DFT results

amorphous SiO2 with 4.1 OH per nm², reaction O-H* + O-Hf(C5H5)(NMe2)2* → (O)2Hf(C5H5)(NMe2)* + HNMe2 (later ligand exchange; following O-H* + HfCp(NMe2)3 → O-Hf(C5H5)(NMe2)2* + HNMe2; the grafted Hf is bonded to one O of the surface), 1.45 nm² cell
functional: HSE06-D3(BJ)//r²SCAN+rVV10
remark: not checked against measurements; one patch of a glass that a learned potential made
reaction energy including product desorption: 0.14 eV
ΔEr to the adsorbed product state, prior to desorption: -0.38 eV
E_des (product): 0.53 eV

Li interstitial in a-CaMgSi2O6, charge: +1, configurational average over supercells
functional: r²SCAN+rVV10 on r²SCAN geometries
remark: not checked against measurements; a learned potential made the glass
activation barrier for moving 10 Å from the ground-state site: 1.11 eV

MnP-type RhSi(011) slab in which one Rh atom 0.5 Å below the Si-terminated surface is replaced by In, indexed with b < a < c, In off-site after relaxation
functional: rev-vdW-DF2
remark: this method missed its lab check on pure metals; reference state: a whole plane shifted sideways, so it may depend on the slab's size
energy of segregation from the corresponding site 3.3 Å deep to this site (negative if favorable): -1.41 eV

Si0.5Ge0.5(100)-(2×1), with one H on each dimer atom, after replacing 3.3 H per nm² by Br, reaction H(surface) + 1/2 Br2(g) → Br(surface) + 1/2 H2(g), 1.23 nm² cell
functional: r²SCAN+rVV10
remark: this method missed its lab check on metals; one random arrangement of the alloy
mean energy change of the reaction on going from zero to this coverage: -1.45 eV

amorphous In-Ga-Zn-O (In:Ga:Zn = 1:2:1), O atom (bonded to 1 In, 1 Ga and 1 Zn; 3.92 Å from the defect) at an O vacancy (charge +2; the missing O was bonded to 2 Ga and 1 Zn; nearest metals Zn at 2.2 Å, Ga at 2.3 Å, Ga at 2.3 Å, Ga at 3.0 Å and Ga at 3.2 Å)
functional: r²SCAN
remark: not checked against measurements; a learned potential made the glass; without the cell's charged background, about 0.2 eV higher per unit of positive charge; with the core hole its sign may differ
initial-state O 1s core-level shift (CLS) from the mean O binding energy in the defect-free film: -0.12 eV
O 1s BE shift (initial state only, same atom, defective minus pristine): 0.10 eV

a-In2O3, In atom (bonded to 4 O; 3.83 Å from the defect) at interstitial H (charge -1; as H on metal; nearest metals In at 1.8 Å, In at 2.0 Å, In at 2.5 Å, In at 3.3 Å and In at 3.7 Å)
functional: r²SCAN
remark: such values missed their lab check, which had only other elements; a learned potential made the glass; usually not the lowest form at this charge
nuclear quadrupole interaction constant C_Q(¹¹⁵In): -275 MHz
asymmetry ηQ of the quadrupole coupling tensor: 0.83

low-density amorphous structure of InGaZnO4 at 5.53 grams per cubic centimetre, Ga atom (neighbours O at 1.79, 1.80, 1.89 and 1.93 Å; nearest metal In at 3.04 Å), quenched structure 5, no defects
functional: r²SCAN ΔSCF
remark: not checked against measurements; a learned potential made the glass
core-electron binding energy shift ΔCEBE of Ga 2p from the Ga mean in the defect-free film: 0.50 eV

polar orthorhombic (Pca21) Hf0.5Zr0.5O2 with Er on 6.25% of the cation sites and compensating vacancies on 1.56% of the O sites, stress-free, one SQS (Hf15Zr15Er2O63), homogeneous switching, polar layers become spacers and spacers become polar
functional: r²SCAN+rVV10
remark: not checked against measurements
ferroelectric switching barrier: 48.7 meV per formula unit
reaction energy of polarization switching, E_final − E_initial, without dopant rearrangement: 15.7 meV per formula unit
half the switched polarization along c: 48.9 μC/cm²

ZrHfO4 in Pc, #7, carbon–carbon defect pair (C_O–C_O), polar o-phase, Hf/Zr on alternating (001) planes, q = -2, at sites O (2 Hf at 2.12–2.24 Å, 2 Zr at 2.15–2.26 Å) and O (2 Zr at 2.03–2.16 Å, 1 Hf at 2.13 Å)
functional: r²SCAN
Bader partial charge q on one zirconium atom lying 2.0 Å from the defect center: 2.41 e
Bader partial charge q on one hafnium atom lying 2.1 Å from the defect center: 2.43 e
Bader partial charge q on one zirconium atom lying 2.4 Å from the defect center: 2.53 e
average net Bader charge of 2 oxygen atoms at a distance of 2.6 Å from the defect centre: -1.33 e
Bader partial charge q on one zirconium atom lying 2.9 Å from the defect center: 2.42 e
Bader partial charge q on one hafnium atom lying 3.0 Å from the defect center: 2.55 e

AlH(CH3)(a) → AlH(a) + CH3(a), IrAl(110), Al/Ir termination
functional: r²SCAN+rVV10//rev-vdW-DF2
remark: the same calculation in rev-vdW-DF2 missed its lab check; a bond is so stretched that an adsorbate may be little more than its pieces; the barrier may be far too high, as the path may not begin at the reactant's lowest pose; an earlier saddle may be higher
activation energy from the adsorbed reactant: 1.50 eV

bare (100) face of TiN, C atom (in C5H9O2; bonded to 4 C) of reacted tBuCOOH (split into C5H9O2 (on Ti) and H (on Ti)), adsorbate coverage of 0.86 per nm²
functional: r²SCAN on r²SCAN+rVV10 geometries
remark: other products may be lower
ground-state QTAIM charge of C: 0.07 e

intermediate in the aqueous cleavage of the Hf-N bond of Hf(OH)3-NHHf(OH)3 (a cluster model of the oxidised surface of a nitride of Hf) by HF with H3O⁺, 3 further explicit waters, etchant at 1 mol/L, its parts already together, a path on which the metal first binds the new group; at this point: with the bond whole and a new group other than water on the metal
functional: B3LYP-D4/C-PCM
Hf–N(leaving group) distance: 2.333 Å
new-bond length d(Hf–F): 1.989 Å
bond angle between the newly attached and departing groups: 88 °

α-AlF3(01-12) at its fivefold-coordinated site, reaction AlH* + F* + H2(g) → AlH2* + HF(g) at a top Al atom (originally bonded to 5 F), surface unit cell of 1.92 nm²
functional: rev-vdW-DF2//r²SCAN+rVV10
remark: not checked against measurements; a state may be metastable
reaction energy of the ligand's uptake: 2.14 eV

amorphous WO3 with 4.1 OH per nm² (a model of tungsten's native oxide), reaction Hf(NMe2)4 → HfC8H24N4(H2)* (in which the surface's O-H bond parts, with what it took from the surface in brackets; Hf(NMe2)4 = tetrakis(dimethylamido)hafnium) at a full inhibitor layer of trimethoxy(propyl)silane (bound by Si(nPr)(OMe)3 + H* → SiC5H13O2* + CH4O; 2.0 per nm²), less one molecule per cell,, 1.46 nm² cell
functional: HSE06-D3(BJ)//r²SCAN+rVV10
remark: not checked against measurements; from a constrained structure, not a true saddle; one patch of a glass that a learned potential made
transition-state level, with the zero of energy at the separated reactants: 2.74 eV
ΔE‡ (from the adsorbed state): 3.87 eV

pristine (10-10)-oriented slab of wurtzite-phase ZnO, surface Zn atom (bonded to O, and to 2 N of the adsorbate; 1.5 Å above the adsorbate-free surface's top heavy atom) beside the adsorbed product of the step Hf(NMe2)3* → Hf(NMe2)2* + NMe2* (earlier: Hf(NMe2)4 dissociates at its bond to NMe2), adsorbate coverage of 0.75 per nm²
functional: HSE06 ΔSCF on r²SCAN+rVV10 geometries
remark: its lab check passed, but had no case like this; the product may have lower forms
ΔEB(Zn 2p3/2) relative to the substrate line: 1.46 eV

potassium–osmium neutral-atom pair in isolation, head-on approach along the lowest potential curve found, at the stated c.m. energy
functional: scalar-relativistic PBE0
remark: not checked against measurements; lacks spin-orbit coupling, which matters here
distance of closest approach at 1 eV: 2.036 Å
distance of closest approach at 3 eV: 1.837 Å
distance of closest approach at 10 eV: 1.582 Å
distance of closest approach at 30 eV: 1.347 Å
distance of closest approach at 100 eV: 1.074 Å

amorphous In-Ga-Zn-O (In:Ga:Zn = 5:1:3), In atom (with a share of the trapped electrons; neighbours O at 2.17, 2.21, 2.30, 2.34 and 2.39 Å; nearest metal Zn at 3.11 Å; 2.78 Å from the defect) at interstitial H (charge -1; as a hydroxyl; nearest metals Zn at 2.4 Å, In at 2.6 Å, In at 2.7 Å, In at 2.7 Å and In at 2.8 Å)
functional: r²SCAN
remark: not checked against measurements; a learned potential made the glass; it may ionize in a larger cell; metals trap two of the electrons, and in HSE06 such forms are almost never as stable as charge +1; without the cell's charged background, about 0.2 eV higher per unit of positive charge; with the core hole its sign may differ
initial-state In 1s core-level shift (CLS) from the mean In binding energy in the defect-free film: 0.62 eV
In 1s BE shift (initial state only, same atom, defective minus pristine): 0.33 eV

dissociation of adsorbed MoO2Br into adsorbed MoO2 and Br on Mo(110)
functional: RPBE//rev-vdW-DF2
remark: an earlier saddle may be higher
activation energy from the adsorbed reactant: 0.22 eV

non-crystalline HfO2 with 6.7 surface OH groups per square nanometer, reaction GeH4 → GeH3* + H* (with the H going to the surface's O), 1.19 nm² surface unit cell
functional: r²SCAN+rVV10
remark: one patch of a glass that a learned potential made; other bonds change too
Bader net atomic charge of the reacting Hf at the saddle point: 2.68 e
Bader net atomic charge of the reacting O at the saddle point: -1.26 e
Bader net atomic charge of the reacting Ge at the saddle point: 0.78 e
Bader net atomic charge of the reacting H at the saddle point: 0.32 e

ReF3⁺ formation from gas-phase ReF4 (e⁻ + ReF4 → ReF3⁺ + F + 2e⁻)
functional: r²SCAN-D4//ωB97X-D3(BJ)
remark: not checked against measurements
thermodynamic threshold energy at 0 K: 13.65 eV

gas-phase dissociative electron attachment e⁻ + RuCp(allyl) → Ru(allyl) + Cp⁻
functional: B2GP-PLYP-D3(BJ)//ωB97X-D3(BJ)
remark: not checked against measurements
thermodynamic threshold energy at 0 K: 2.82 eV

Ni in Fm-3m, #225, solute Cd on the (100) surface, stepped (9 -1 1) surface without reconstruction, 11.0 Å terraces, step edges parallel to [011] and decorated with Cd adatoms 7.3 Å apart
functional: GGA-PBEsol
Δz above the unrelaxed step-edge atoms: 0.26 Å
lateral distance from the unrelaxed step edge (positive towards the lower terrace): 2.50 Å
shortest cadmium-nickel distance: 2.61 Å

rutile TiO2 with 2 Y for Ti and 1 O vacancy in 8 formula units, lowest arrangement found, (101) film clamped to the lattice of MoO2, space group P1, the ideal rutile cell's axes
functional: LDA
remark: not checked against measurements
lattice parameter a: 4.631 Å
lattice constant b: 4.823 Å
unit-cell edge length c: 3.094 Å
V/Z: 34.35 Å3
largest departure of a unit-cell angle from 90°: 6.2 °

zinc–yttrium neutral-atom pair in isolation, lowest-lying state found, unrestricted orbitals
functional: scalar-relativistic r²SCAN
⟨S²⟩ value at R = 1.2 Å: 3.77
⟨S²⟩ value at R = 1.3 Å: 3.76
⟨S²⟩ value at R = 1.4 Å: 3.76
⟨S²⟩ value at R = 1.5 Å: 3.76
⟨S²⟩ value at R = 1.6 Å: 3.76
⟨S²⟩ value at R = 1.8 Å: 3.76

gaseous SnCl4(NH3)⁺, doublet, cation of: amminetetrachlorotin
functional: ωB97X-D3(BJ)
Hirshfeld partial charge on tin: 0.60 e
least positive chlorine partial atomic charge (Hirshfeld): -0.07 e
maximum Hirshfeld atomic charge q_max(Cl): 0.11 e
Hirshfeld charge on the NH3 ligand: 0.41 e
Hirshfeld spin population on the Sn atom: 0.01
minimum Hirshfeld spin population on any Cl atom: 0.00

aqueous half-reaction [Cu(C2H4NO2)2(H2O)] + e⁻ ⇌ [Cu(C2H4NO2)2]⁻ + H2O, ligand, in any protonation state: glycinate
functional: PBE0-D3(BJ)/SMD//B3LYP-D4 with no outer waters and a literature proton hydration energy
remark: the same calculation in ωB97M-V/SMD missed its lab check; the method's mean absolute error on like measurements is 0.38 V
E° vs SHE: -0.46 V

non-crystalline Ta2O5 with 4.7 surface OH groups per square nanometer, reaction Hf(NMe2)4 → Hf(NMe2)3* + NMe2* (Hf(NMe2)4 = tetrakis(dimethylamido)hafnium), 1.27 nm² surface unit cell
functional: rev-vdW-DF2//r²SCAN+rVV10
remark: r2SCAN+rVV10 missed its lab check on barriers; crowded by its periodic images; one patch of a glass that a learned potential made; the slab has a lower form
ΔE‡ (from the adsorbed state): 0.18 eV
transition-state level, with the zero of energy at the separated reactants: -1.65 eV

gas-phase reaction Hf(iBu)(OMe)3 → HfH(OMe)3 + Me2C=CH2
functional: ωB97M(2)//PBE0-D3(BJ)
remark: not checked against measurements
ΔH‡ (298 K), one step: 133.1 kJ/mol

indium gallium oxide (amorphous, 1 In per 5 Ga), In atom (bonded to 6 O; 3.95 Å from the defect) at an O vacancy holding one H (charge +1; as H on metal; the missing O was bonded to 3 Ga; nearest metals Ga at 1.8 Å, Ga at 2.2 Å, Ga at 2.3 Å, Ga at 2.8 Å and Ga at 3.4 Å)
functional: r²SCAN
remark: such values missed their lab check, which had only other elements; a learned potential made the glass; the sign means little, as η is near 1
nuclear quadrupole interaction constant C_Q(¹¹⁵In): -130 MHz
asymmetry ηQ of the quadrupole coupling tensor: 0.95

dissociation of adsorbed AlHI into adsorbed AlI and H on the Al/Sc-terminated Al3Sc(111) surface
functional: harmonic transition-state theory on RPBE//rev-vdW-DF2
remark: no saddle, as the path falls straight to the products
log10 of the forward rate constant in s⁻¹ at 200 °C: 9.4
log10 of the forward rate constant in s⁻¹ at 300 °C: 10.1
log10 of the forward rate constant in s⁻¹ at 400 °C: 10.5
300 °C reverse rate constant per site at unit coverages, log10(k/s⁻¹): 7.9

a-Si3N4 slab terminated by NH2 (4.3 nm⁻²) and NH (4.3 nm⁻²), tetrakis(dimethylamido)hafnium adsorbed, 1.16 nm² surface unit cell
functional: transition-state theory on optB88-vdW//r²SCAN+rVV10
remark: not checked against measurements; one patch of a glass that a learned potential made; the adsorbed molecule has a nearly broken bond; the slab has a lower form
Arrhenius activation energy of molecular desorption at 250 °C: 1.14 eV
log10(k_des/s⁻¹) for molecular desorption at 150 °C: 9.9
log10(k_des/s⁻¹) for molecular desorption at 250 °C: 12.6

reaction 3 Al(CH3CH(CH2)CH3)3(g) + Ti(N(CH3)2)4(g) → Al3Ti(s) + 9 CH3C(CH2)CH3(g) + 4 CH3NCH2(g) + 13/2 H2(g)
functional: ωB97M(2) with measured sublimation enthalpies and rev-vdW-DF2's formation energy of the solid
remark: the same calculation in ωB97M-V missed its lab check
ΔH_rxn(298 K): 10.35 eV